{"formula": "Sn4RuMg", "sg": "I4/mcm", "case": "platinum dopant on a ruthenium site, 1 in every 4 substituted", "xc": "DFT (PBEsol)", "a [Å]": 6.761, "unit cell dimension c [Å]": 11.38, "avg. dopant–NN distance (10 neighbors) [Å]": 2.884, "relative change in mean atomic volume [%]": 2.000}
{"formula": "V3GeN", "sg": "Cmcm", "case": "oxygen dopant on a nitrogen site, 1 in every 6 substituted", "xc": "r2SCAN meta-GGA", "a [Å]": 3.063, "b lattice parameter [Å]": 9.962, "unit cell dimension c [Å]": 7.703, "avg. dopant–NN distance (6 neighbors) [Å]": 2.031, "relative change in mean atomic volume [%]": 0.130}